DFT results

PBEsol run on trigonal W₂S₃Se (space group P3m1, no. 156), at 3 GPa finished: calculated minimum direct band gap = 1.547 eV
LDA run on B8N7As (space group Fmm2) finished: ΔE_f = -0.97 eV atom⁻¹
PBE run on trigonal ScHfCr₄ (space group P3̄m1, no. 164) finished: cell volume per atom = 14.9 Å3/atom
PBE run on orthorhombic TiFeO₃ (space group Cmcm, no. 63) finished: net spin moment = 0.80 Bohr magnetons per atom
r2SCAN run on Ti2N2O (space group Cmc21) finished: cell volume per atom = 16.4 Å3/atom
PBE+D3(BJ) run on ZB GaAs finished: bulk elastic modulus = 69 GPa [lab value: bulk modulus 75.5 GPa (zincblende, 300 K)]
r2SCAN run on tetragonal La₃Ti₂CoO₉ (space group P4/mmm, no. 123), at 16 GPa finished: DOS near E_F (about ±0.4 eV) = 0.236 states/eV per atom, spin polarization near the Fermi level = 26.14 %, maximum spin magnetic moment on a single atom = 0.881 Bohr magnetons
PBE run on hexagonal Ti₂NiAl₃ (space group P6₃/mmc, no. 194) finished: ΔE_f = -0.48 eV atom⁻¹